DD-PBE0 on HSE06 geometries gives Mn on Ge's site in diamond-cubic Ge [Fd-3m] (at the measured lattice, charge -1, spin 2, about Cs symmetry, nucleus: Ge with 3 Ge at 2.43 to 2.45 Å and 1 Mn at 2.50 Å, 2.5 Å from the atom with the most spin) (remark: the isotropic part lacks core polarization) an isotropic ⁷³Ge hyperfine coupling a of 9.49 MHz and an axial ⁷³Ge hyperfine coupling b (A∥ = a + 2b) of 2.01 MHz.

PBEsol on HSE06 geometries gives Y replacing Ge in rutile germanium(IV) oxide [P4_2/mnm, no. 136] (charge 0, spin 1/2, about Cs symmetry, nucleus: Ge with 6 O at 1.88 to 1.91 Å, 4.28 Å from the atom with the most spin, mean of 2 alike) (remark: the isotropic part lacks core polarization) an isotropic ⁷³Ge hyperfine coupling a of 1.46 MHz and an axial ⁷³Ge hyperfine coupling b (A∥ = a + 2b) of -0.03 MHz.